First-principles data

Q: What does linear response in PBEsol give for ThAc$_{3}$ (#123)?
A: The λ is 1.28.

Task: estimate the linear response in PBEsol result for NbHfCN (#123).
Answer: λ 0.77

Task: estimate the linear response in PBEsol result for L12 Rh$_{3}$Sc.
Answer: λ 0.42

Task: estimate the linear response in PBEsol result for BeHfB (#47).
Answer: λ 0.46

Task: estimate the linear response in PBEsol result for BiAgMg (#216).
Answer: λ 0.27

Task: estimate the linear response in PBEsol result for SrGa4 (I4/mmm).
Answer: λ 0.32

Task: estimate the linear response in PBEsol result for LiPt2Ga (I4/mmm).
Answer: λ 0.17

Q: What does linear response in PBEsol give for PdTeSe (#156)?
A: The λ is 0.49.

Task: estimate the linear response in PBEsol result for Bi$_{3}$Ba$_{2}$ (#71).
Answer: λ 0.92

Q: What does linear response in PBEsol give for Be$_{4}$ThLaSi$_{4}$ (#123)?
A: The λ is 0.60.

Task: estimate the linear response in r2SCAN result for L1₁-ordered CuPt.
Answer: λ 0.16

Q: What does linear response in PBEsol give for Nb$_{2}$Si (#140)?
A: The λ is 0.37.